## PdZr$_2$N (Cmcm)
r²SCAN results
formation energy: -1.28 eV per atom

## Be$_2$RbF$_5$ (C2)
r²SCAN results
formation energy: -3.42 eV per atom

## AuK$_2$OH (P2$_1$/m)
r²SCAN results
formation energy: -0.97 eV per atom

## LuZn3Sn (I4mm)
GGA-PBE results
formation energy: -0.24 eV per atom

## InAg$_3$Se$_2$I$_2$ (P-4m2)
r²SCAN+rVV10 results
formation energy: -0.36 eV per atom

## Bi$_2$TlRbS$_4$ (C2)
r²SCAN results
formation energy: -0.65 eV per atom

## Cu$_2$LuLiP$_2$ (P-3m1)
r²SCAN results
formation energy: -0.86 eV per atom

## NaZnSi (P4/nmm)
r²SCAN results
formation energy: 0.01 eV per atom

## NaGa2Al2 (P4/nmm)
r²SCAN results
formation energy: -0.13 eV per atom

## NiNbTe$_2$ (Pmna)
r²SCAN results
formation energy: -0.49 eV per atom

## Na7Pd4As (P3m1), no spin
r²SCAN results
formation energy: -0.20 eV per atom

## La$_3$SiBr$_3$ (Pm-3m)
r²SCAN+rVV10 results
formation energy: -1.65 eV per atom

## Li$_2$PO$_2$N (Cmc2$_1$)
r²SCAN results
formation energy: -2.05 eV per atom

## Na$_4$Al$_3$Si$_3$O$_{15}$N (Ccc2)
r²SCAN results
formation energy: -2.60 eV per atom

## Ta$_2$LaO$_5$N (P4/mmm)
r²SCAN results
formation energy: -2.97 eV per atom

## orthorhombic BaCaO6Ti2 (Pmc21)
r²SCAN results
formation energy: -3.40 eV per atom